Calculated properties

ZnFe2(AsO3)2(OH)2 in C2/m; r²SCAN+U; bulk modulus 48 GPa
(10-110) rhombohedral CuIn2Al2F15 surface in R-3c, no. 167; HSE06, as a correction to r²SCAN+rVV10; ionisation energy by HSE06 12.07 eV; electron affinity by HSE06 at the most stable face 7.98 eV
rhombohedral SnGeO3 in R-3, no. 148; r²SCAN; density 5.15 g/cm³; cohesive energy 4.80 eV/atom
orthorhombic PbO in Aem2, no. 39; r²SCAN+rVV10; formation energy -1.25 eV/atom [lab value: PbO (litharge, P4/nmm): formation enthalpy -217.3 kJ/mol (298 K)]
(010) orthorhombic Y5SiSe4 surface in Immm, no. 71; r²SCAN; adsorption energy of whole NH3 in r2SCAN -0.99 eV
scheelite SrWO4 in I41/a; r²SCAN+U, scaled to measurement; energy of Mn²⁺'s emission from r2SCAN+U 2.31 eV
trigonal Ag2HfO3 in P31m, no. 157, elements: metals; r²SCAN; energy of the cheapest swap of two unlike atoms 3.07 eV
Ba12Sr4Ca7Mo8O45(BO3) in P1; HSE (remark: the magnetic order is undecided); largest atomic moment 0.47 μB
rhombohedral La7YZr6N14 in R-3, no. 148; r²SCAN; density 7.20 g/cm³; energy above competing phases 10 meV/atom; cohesive energy 6.49 eV/atom; states at Fermi level 0.26 per eV per atom
cubic Y4Rh3Pt9 in Pm-3n, no. 223; r²SCAN; bulk modulus 183 GPa
(10-10) hexagonal LiTa2B6 surface in P6/mmm, no. 191; r²SCAN; work function 4.17 eV
orthorhombic In2VO4(PO4) in Amm2, no. 38; r²SCAN; formation energy -2.25 eV/atom